AlGaLi2O4 (P-3m1) was studied in PBEsol, where its hole mass (harmonic mean over directions) equals 1.308 m_e.
Within PBEsol, GeSiAs2O (Cc) (-3.6% biaxial (100) strain at constant perpendicular cell length) is found to have a hole mass (harmonic mean over directions) of 0.387 m_e, an energy relative to the unstrained cell of 10.09 meV/atom and a mean in-plane stress, positive in tension of -2.329 GPa.
Within r2SCAN+SOC, cubic HfO2 (Fm-3m) is found to have a hole mass (harmonic mean over directions) of 0.712 m_e.
Within GLLB-SC, cubic K2TeBr6 (Fm-3m) is found to have a hole mass (harmonic mean over directions) of 1.619 m_e.
ZrHfO4 (P-421m) was studied in PBE, where its hole mass (harmonic mean over directions) equals 2.035 m_e.
Within PBE+D3(BJ), MgSiN2 (P3m1) (fixed MgGeN2 cell) (remark: doubtful) is found to have a hole mass (harmonic mean over directions) of 0.881 m_e.
Within PBE, YAl2N3 (Cmc21) (-1% uniaxial strain along [010]) is found to have a hole mass (harmonic mean over directions) of 1.254 m_e.
Ge4SSe2Te (Pm) (ε_[010] = +4.5%, uniaxial) was studied in LDA, where its hole mass (harmonic mean over directions) equals 0.335 m_e.
In2AlP3 (P3m1) (on the lattice of In2AlAs3) was studied in PBEsol, where its hole mass (harmonic mean over directions) equals 0.128 m_e, its shear modulus (Hill average) equals 33.83 GPa, its Young's modulus (Hill average) equals 80.32 GPa, its elastic constant C11 equals 92.44 GPa and its elastic constant C12 equals 20.83 GPa.
ZrHf3Ba4O10S2 (P4mm) (+1% biaxial strain parallel to (001)) was studied in PBE, where its hole mass (harmonic mean over directions) equals 0.619 m_e, its energy relative to the unstrained cell equals 3.059 meV/atom and its mean in-plane stress, positive in tension equals 3.085 GPa.
Within PBEsol, SnGeTi4O12 (C2) (remark: doubtful) is found to have a hole mass (harmonic mean over directions) of 3.111 m_e.
Within PBEsol, TiTlCsH6 (P3m1) is found to have a hole mass (harmonic mean over directions) of 2.176 m_e, a shear modulus (Hill average) of 11.06 GPa, a Young's modulus (Hill average) of 27.49 GPa, an elastic constant C11 of 41.13 GPa and an elastic constant C12 of 9.53 GPa.
Within PBE, γ-MgH2 (Pbcn) is found to have a hole mass (harmonic mean over directions) of 1.154 m_e.
Within r2SCAN, Ir3CoHf4Sb4 (P-43m) is found to have a hole mass (harmonic mean over directions) of 0.331 m_e.
SnTiCa2O6 (Pmm2) (at 16 gigapascals) was studied in PBEsol (remark: doubtful), where its hole mass (harmonic mean over directions) equals 1.880 m_e.
Within RPBE, Cu2InAlO4 (P-3m1) (-0.8% biaxial strain in the (0001) plane) (remark: doubtful) is found to have a hole mass (harmonic mean over directions) of 3.412 m_e.